DFT results

Al2RhLi (Fm-3m, no. 225) / PBEsol / lowest optical phonon at the zone centre (negative if imaginary) 215.5 cm⁻¹
GeSiSb2O (Cc, no. 9) / PBEsol / lowest optical phonon at the zone centre (negative if imaginary) 43.26 cm⁻¹
AlInO3 (R-3, no. 148) / MACE-MPA-0+D3(BJ) (machine-learned potential) / lowest optical phonon at the zone centre (negative if imaginary) 140.0 cm⁻¹
D022 Al3Ta (I4/mmm, no. 139) / PBE / lowest optical phonon at the zone centre (negative if imaginary) 154.9 cm⁻¹
GaNiMn2N (P4/mmm, no. 123) / LDA / lowest optical phonon at the zone centre (negative if imaginary) 99.60 cm⁻¹
Co2PtMn (Pmmm) / SevenNet-0 (machine-learned potential) (remark: not the ground state; doubtful: it relaxed to a cell whose proportions differ from the given one's by over 8%) / lowest optical phonon at the zone centre (negative if imaginary) 88.10 cm⁻¹
ZrAl2MgO6 (P4/mmm, no. 123) / MACE-MPA-0 (machine-learned potential) / lowest optical phonon at the zone centre (negative if imaginary) -205.4 cm⁻¹
wurtzite CdO (P63mc), -1% biaxial strain in the (0001) plane / PBEsol / lowest optical phonon at the zone centre (negative if imaginary) 51.01 cm⁻¹